Simulation summary

Crystal; Case; Theory; Remark; Core-level Ga 2p3/2 binding energy (from the vacuum level of the adsorbate-free surface, calibrated to one measured line) [eV]
bare β-Ga2O3(010); "surface Ga atom (bonded to 5 O; 1.6 Å below the adsorbate-free surface's top heavy atom) beside reacted SiH(NMe2)3 (split into C4H12N2Si (on Ga and O), H (on Ga) and C2H6N (on Ga)), coverage 0.73 per nm²"; PBEsol ΔSCF on r²SCAN+rVV10 geometries; "its lab check passed, but had no case like this; the surface is metastable, as it has a lower form; its calibration, in a metal, may not carry over; other products may be lower"; 1122.86
amorphous InGaZnO₄ bearing 6.9 OH groups per square nanometer; "surface Ga atom (bonded to 4 O, and to N of the adsorbate; 0.9 Å below the adsorbate-free surface's top heavy atom) beside the adsorbed product of the step O-W(NtBu)2(NMe2)* + H2O → O-W(NtBu)2(OH)* + HNMe2 (earlier: W(NtBu)2(NMe2)2 binds at O-H and loses NMe2 as HNMe2), coverage 0.86 × 10¹⁴ cm⁻²"; r²SCAN ΔSCF on r²SCAN+rVV10 geometries; "its lab check passed, but had no case like this; one small patch, and a learned potential made the glass; the surface is metastable, as it has a lower form; its calibration, in a metal, may not carry over; the product may have lower forms"; 1121.78